First-principles data

| Crystal | Symmetry | System | Method | Remark | Result |
|---|---|---|---|---|---|
| Ba3Mg6Pt3Ag2Au | Fmm2 | +3% biaxial strain in the (010) plane | PET-OMAD-S (machine-learned potential) | - | energy difference ΔE with respect to the unstrained lattice 10.35 meV/atom; average in-plane stress (tensile positive) 2.325 GPa |
| Rb2Cu2STe | Amm2 | -3% uniaxial strain along [010] | PBEsol | - | energy difference ΔE with respect to the unstrained lattice 2.262 meV/atom; uniaxial stress σ (positive in tension) -0.564 GPa |
| KNaSr2Cl6 (potassium sodium strontium chloride) | R3 | (10-10) plane strained biaxially by -2.4%, remaining dimensions unchanged | PET-OMAD-S (machine-learned potential) | - | energy difference ΔE with respect to the unstrained lattice 5.297 meV/atom; average in-plane stress (tensile positive) -1.223 GPa |
| Cd3ZnS3Te | P3m1 | under uniaxial strain of +1% in the [11-20] direction | PBEsol | - | energy difference ΔE with respect to the unstrained lattice 0.209 meV/atom; uniaxial stress σ (positive in tension) 0.405 GPa |
| TiVN2 | R-3m | -2.25% biaxial strain in the (0001) plane | PET-OMat-S (machine-learned potential) | - | energy difference ΔE with respect to the unstrained lattice 14.08 meV/atom; average in-plane stress (tensile positive) -11.01 GPa |
| Mn-Cu-Al compound Mn3CuAl4 | Pmmm | (001)-plane biaxial strain: +1.2% | SevenNet-l3i5 (machine-learned potential) | - | energy difference ΔE with respect to the unstrained lattice 2.797 meV/atom; average in-plane stress (tensile positive) 2.851 GPa |
| Ga2BPAs2 | Imm2 | (001)-plane biaxial strain: +1% | PBEsol | - | energy difference ΔE with respect to the unstrained lattice 1.605 meV/atom; average in-plane stress (tensile positive) 1.539 GPa |
| Hg2Zn3Te5 (mercury zinc telluride) | I-4m2 | (001)-plane biaxial strain: +3% | r2SCAN | - | energy difference ΔE with respect to the unstrained lattice 8.531 meV/atom; average in-plane stress (tensile positive) 1.440 GPa |
| W2S2SeTe | P3m1 | -1% biaxial strain in the (0001) plane | r2SCAN+D3(BJ) | - | energy difference ΔE with respect to the unstrained lattice 3.327 meV/atom; average in-plane stress (tensile positive) -2.611 GPa |
| rhombohedral graphite (C) | R-3m | +2.4% uniaxial strain along [1-100], other dimensions held | r2SCAN+rVV10 | - | energy difference ΔE with respect to the unstrained lattice 16.41 meV/atom; uniaxial stress σ (positive in tension) 24.88 GPa |
| Mg2Cd5STe6 | Cm | under uniaxial strain of -2% in the [010] direction | PET-OMAD-S (machine-learned potential) | - | energy difference ΔE with respect to the unstrained lattice 1.605 meV/atom; uniaxial stress σ (positive in tension) -0.790 GPa |
| ZrSn2S4Se2 | C2/m | +1.5% biaxial strain in the (001) plane | rev-vdW-DF2 | - | energy difference ΔE with respect to the unstrained lattice 4.016 meV/atom; average in-plane stress (tensile positive) 1.804 GPa |
| β-Ga2Se3 | Cc | +1% uniaxial strain along [010] | r2SCAN | - | energy difference ΔE with respect to the unstrained lattice 0.319 meV/atom; uniaxial stress σ (positive in tension) 0.476 GPa |
| Na2Al2As3 (sodium aluminum arsenide) | P21/c | (010)-plane biaxial strain: -1.2% | r2SCAN | - | energy difference ΔE with respect to the unstrained lattice 1.720 meV/atom; average in-plane stress (tensile positive) -1.033 GPa |
| orthorhombic SrCuO2 | - | under uniaxial strain of -1% in the [010] direction | PBEsol | doubtful | energy difference ΔE with respect to the unstrained lattice 0.607 meV/atom; uniaxial stress σ (positive in tension) -1.416 GPa |
| FeS2I | C2/m | (001) plane strained biaxially by +4.5%, remaining dimensions unchanged | PBEsol | doubtful | energy difference ΔE with respect to the unstrained lattice 42.73 meV/atom |
| Cd4Zn2S3Te3 | Cm | -0.5% biaxial strain in the (001) plane | PET-OMat-S (machine-learned potential) | - | energy difference ΔE with respect to the unstrained lattice 0.418 meV/atom; average in-plane stress (tensile positive) -0.455 GPa |
| hexagonal WO3 | P6/mmm | +3.38% shear strain between [1-100] and [0001] | PET-OMat-S (machine-learned potential) | - | energy difference ΔE with respect to the unstrained lattice 3.271 meV/atom; shearing stress (τ) 1.986 GPa |
| Pt4CoNi | P4/nmm | +3% shear strain between [110] and [001] | PET-OMat-S (machine-learned potential) | - | energy difference ΔE with respect to the unstrained lattice 3.878 meV/atom; shearing stress (τ) 2.938 GPa |
| Cs3K2AgSb2 (cesium potassium silver antimonide) | R-3m | (10-10)-plane biaxial strain: -3.6% | r2SCAN | - | energy difference ΔE with respect to the unstrained lattice 13.54 meV/atom; average in-plane stress (tensile positive) -1.475 GPa |
| Pb5STe2Se2 | Imm2 | +0.5% uniaxial strain along [010] | GFN1-xTB (tight binding) | - | energy difference ΔE with respect to the unstrained lattice 0.575 meV/atom; uniaxial stress σ (positive in tension) 1.343 GPa |
| Y3ScO6 (yttrium scandium oxide) | R-3 | (10-10)-plane biaxial strain: +2.25% | PET-OMAD-S (machine-learned potential) | - | energy difference ΔE with respect to the unstrained lattice 11.01 meV/atom; average in-plane stress (tensile positive) 5.557 GPa |
| Li14P2N6O3 | P-3 | -2.4% biaxial strain in the (0001) plane | PET-OMat-S (machine-learned potential) | - | energy difference ΔE with respect to the unstrained lattice 6.390 meV/atom; average in-plane stress (tensile positive) -4.840 GPa |
| W-Ni compound WNi4 | I4/m | under uniaxial strain of +1.2% in the [110] direction | PET-OMat-S (machine-learned potential) | - | energy difference ΔE with respect to the unstrained lattice 0.938 meV/atom; uniaxial stress σ (positive in tension) 2.199 GPa |
| HfRu3C (hafnium ruthenium carbide) | Pm-3m | (110)-plane biaxial strain: -0.8% | SevenNet-l3i5 (machine-learned potential) | - | energy difference ΔE with respect to the unstrained lattice 1.757 meV/atom; average in-plane stress (tensile positive) -2.588 GPa |
| chalcopyrite CdSnAs2 | - | under uniaxial strain of +2% in the [100] direction | PBEsol | - | energy difference ΔE with respect to the unstrained lattice 1.450 meV/atom; uniaxial stress σ (positive in tension) 0.882 GPa |
| MnTiF6 (manganese titanium fluoride) | Fm-3m | (111) plane strained biaxially by -1.5%, remaining dimensions unchanged | PET-OMat-S (machine-learned potential) | - | energy difference ΔE with respect to the unstrained lattice 3.447 meV/atom; average in-plane stress (tensile positive) -2.430 GPa |
| hexagonal CdS | - | [0001], [11-20] shear strain component = +4.5% | PBEsol | - | energy difference ΔE with respect to the unstrained lattice 2.352 meV/atom; shearing stress (τ) 0.671 GPa |
| Ge-III | - | (001) plane strained biaxially by +1%, remaining dimensions unchanged | Tersoff (force field) | - | energy difference ΔE with respect to the unstrained lattice 1.691 meV/atom; average in-plane stress (tensile positive) 1.225 GPa |
| Al2PAs | R3m | (10-10)-plane biaxial strain: -2.4% | PET-OMAD-S (machine-learned potential) | - | energy difference ΔE with respect to the unstrained lattice 11.65 meV/atom; average in-plane stress (tensile positive) -3.596 GPa |
| BaRu2Ge2 | Fddd | +3% biaxial strain in the (010) plane | PET-OMAD-S (machine-learned potential) | - | energy difference ΔE with respect to the unstrained lattice 19.27 meV/atom; average in-plane stress (tensile positive) 4.609 GPa |
| BaPbSn2O6 (barium lead tin oxide) | Pmm2 | (010) plane strained biaxially by -4.5%, remaining dimensions unchanged | r2SCAN | - | energy difference ΔE with respect to the unstrained lattice 79.88 meV/atom; average in-plane stress (tensile positive) -22.47 GPa |